tetragonal Cu₄RhZr₅ (space group P4/mmm)
functional: r2SCAN
worst-axis ρ_0λ: 94.5 ×10⁻¹⁶ Ω m²

tetragonal Al₄CaPd₂ (space group P4₂/mnm)
functional: r2SCAN
worst-axis ρ_0λ: 15.1 ×10⁻¹⁶ Ω m²

tetragonal AgCu₂SnTe₄ (space group I4̄2m)
functional: r2SCAN+rVV10
worst-axis ρ_0λ: 28.0 ×10⁻¹⁶ Ω m²

tetragonal Al₅Rh₄Ti (space group P4/mmm)
functional: r2SCAN
worst-axis ρ_0λ: 32.1 ×10⁻¹⁶ Ω m²

tetragonal Pd₃RhSc₄ (space group P4/mmm)
functional: r2SCAN
worst-axis ρ_0λ: 10.2 ×10⁻¹⁶ Ω m²

monoclinic HfN₆Sc₃Zr₂ (space group C2/m)
functional: r2SCAN
worst-axis ρ_0λ: 11.4 ×10⁻¹⁶ Ω m²

tetragonal AgIn₂Zn₂ (space group P4/mbm)
functional: r2SCAN
worst-axis ρ_0λ: 11.4 ×10⁻¹⁶ Ω m²

rhombohedral copper antimony diselenide (space group R3m)
functional: r2SCAN+rVV10
worst-axis ρ_0λ: 83.7 ×10⁻¹⁶ Ω m²

ZrPdSi (space group Pnma)
functional: r2SCAN
worst-axis ρ_0λ: 193 ×10⁻¹⁶ Ω m²

tetragonal Ga₂GeNb₅ (space group I4/mcm)
functional: r2SCAN
worst-axis ρ_0λ: 24.1 ×10⁻¹⁶ Ω m²

La2PdPtSn4 (space group Pm)
functional: r2SCAN
worst-axis ρ_0λ: 34.8 ×10⁻¹⁶ Ω m²

monoclinic As₄HfNi₄Ti₂ (space group Pm)
functional: r2SCAN
worst-axis ρ_0λ: 174 ×10⁻¹⁶ Ω m²